Crystal & Symmetry & Case & Theory & Remark & Result \\
\hline
TiNbVBi & I4/mmm & - & HISS & without LO-TO splitting & highest zone-center phonon frequency 268 cm-1 \\
Sc2SSe2 & #71 & - & PBEsol & - & formation energy -1.8 eV/atom \\
Pt3SiGe4 & R3m & - & PBEsol & - & lowest optical phonon at the zone centre (negative if imaginary) 34.49 cm⁻¹ \\
Ti4SiO & #10 & - & PBEsol & - & calculated band gap 0.0 eV \\
La2AsTe & P4/mmm & - & r2SCAN & - & volume 32 Å³/atom \\
YMn2Ga2 & #139 & - & PET-OMat-S (machine-learned potential) & not the ground state & lowest optical phonon at the zone centre (negative if imaginary) 118.1 cm⁻¹ \\
GaAl2BN4 & #82 & at 2 GPa & PBEsol & - & calculated band gap 3.0 eV \\
YSeI & #59 & -3% biaxial strain in the (001) plane & LDA & - & lowest optical phonon at the zone centre (negative if imaginary) 36.45 cm⁻¹ \\